First-principles data

cubic Li₇MgCu₄Ge₄ (P-43m)
functional: r²SCAN+rVV10
reflectivity difference ΔR between polarisations at λ = 633 nm: 0 points
redness minus yellowness (a* − b*): 75

tetragonal Ca₂Y₂TeSe₃ (I4/mmm)
functional: r2SCAN
reflectivity difference ΔR between polarisations at λ = 633 nm: 3 points
average interband ε_2 from 800 to 2500 nm: 0.6
spectrally averaged (700–1350 nm) volume-normalised absorption of a small nanosphere in water: 33.0 μm² per μm³
spectrally averaged (400–700 nm) volume-normalised absorption of a small nanosphere in water: 8.8 μm² per μm³

monoclinic BaAcC₄ (C2/m), wavelength: 633, thickness: 10
functional: r2SCAN
reflectivity difference ΔR between polarisations at λ = 633 nm: 41 points

half-Heusler MnPtSn (F-43m)
functional: r2SCAN
reflectivity difference ΔR between polarisations at λ = 633 nm: 0 points

monoclinic C₂₀H₅₆Br (C2), wavelength: 633, thickness: 10
functional: r2SCAN
reflectivity difference ΔR between polarisations at λ = 633 nm: 51 points

monoclinic Ba₅Bi₆O₁₈ (C2/m)
functional: r2SCAN
reflectivity difference ΔR between polarisations at λ = 633 nm: 1 points
average interband ε_2 from 800 to 2500 nm: 3.8
spectrally averaged (700–1350 nm) volume-normalised absorption of a small nanosphere in water: 37.3 μm² per μm³
spectrally averaged (400–700 nm) volume-normalised absorption of a small nanosphere in water: 8.7 μm² per μm³

hexagonal Zr₆Al₅C₉ (P6₃/mmc)
functional: r²SCAN+rVV10
reflectivity difference ΔR between polarisations at λ = 633 nm: 24 points

Li3CaHf12N16 (Im-3m)
functional: r2SCAN
reflectivity difference ΔR between polarisations at λ = 633 nm: 0 points
average interband ε_2 from 800 to 2500 nm: 0.2
spectrally averaged (700–1350 nm) volume-normalised absorption of a small nanosphere in water: 34.1 μm² per μm³
spectrally averaged (400–700 nm) volume-normalised absorption of a small nanosphere in water: 10.6 μm² per μm³